With r2SCAN+SOC, we obtain for Ti3C2N (space group P-3m1) (on the lattice of Zr3C2N) a DOS near EF (about ±0.2 eV) of 0.296 states/eV per atom.
Calculations on CdTlSbTe (space group R3m) with DFT-PBEsol yield a DOS near EF (about ±0.2 eV) of 0.044 states/eV per atom.
Calculations on inverse Heusler Mn2RuSn (space group F-43m) with PBEsol+SOC yield a DOS near EF (about ±0.2 eV) of 1.082 states/eV per atom, a maximum site-projected spin moment of 3.402 μ_B and a maximum on-site orbital magnetic moment (absolute value) of 0.034 μ_B.
Calculations on CaZnPN (space group P4/nmm) (on the lattice of CaNiPN) with DFT (LDA) yield a DOS near EF (about ±0.2 eV) of 0.177 states/eV per atom.
Calculations on NbRuCo2 (space group P4/mmm) with HSE12s yield a DOS near EF (about ±0.2 eV) of 0.498 states/eV per atom, an average vF of 5.081 10⁵ m/s, a Voigt–Reuss–Hill shear modulus of 146.0 GPa, a polycrystalline Young's modulus (Hill) of 371.6 GPa, a stiffness matrix element C11 of 417.5 GPa and a stiffness matrix element C12 of 230.1 GPa.
Calculations on CaAu2 (space group Imma) with HISS yield a DOS near EF (about ±0.2 eV) of 0.263 states/eV per atom.
With DFT-PBEsol, we obtain for In2Al2PSb3 (space group R3m) a DOS near EF (about ±0.2 eV) of 0.053 states/eV per atom, a Voigt–Reuss–Hill shear modulus of 24.20 GPa, a polycrystalline Young's modulus (Hill) of 62.80 GPa, a stiffness matrix element C11 of 84.94 GPa, a stiffness matrix element C12 of 35.85 GPa and a stiffness matrix element C13 of 30.47 GPa.
Calculations on Ru2W3C2N3 (space group P-6m2) with DFT-PBEsol yield a DOS near EF (about ±0.2 eV) of 0.724 states/eV per atom, a spin polarisation near the Fermi level of 4.17 % and a maximum site-projected spin moment of 0.154 μ_B.